First-principles data

Ru$_5$Si$_3$ (110) [Pbam]/MgAu (110) [Pm$\bar{3}$m] junction by r²SCAN+rVV10 -> work of separation (WoS) 2.74 J m⁻², minimum atom–atom distance between film and substrate 2.53 Å, contact potential difference Φ(Ru$_5$Si$_3$) − Φ(MgAu) 0.68 eV
a-Zr$_{0.7}$Zn$_{0.3}$O$_{1.7}$/4H-SiC stack by dielectric-dependent PBE0 (remark: a learned potential made the glass) -> computed band-gap energy of the gate insulator 5.488 eV
film of RbLaS2 (10-14) on tetragonal PbTiO3 (210) by r²SCAN+rVV10 -> minimum atom–atom distance between film and substrate 2.48 Å, interface dipole (ID) -0.31 eV
junction between InSb and InAs$_{1-x}$Sb$_x$ (x = 0.875) on InP$_{0.3125}$Sb$_{0.6875}$(001) by HSE06 + spin-orbit coupling (remark: a layer has next to no gap) -> CBO (InAs$_{0.125}$Sb$_{0.875}$ relative to InSb) -0.178 eV, VBO (InSb relative to InAs$_{0.125}$Sb$_{0.875}$) 0.082 eV, computed bandgap of InSb 0.116 eV, computed bandgap of InAs$_{0.125}$Sb$_{0.875}$ 0.021 eV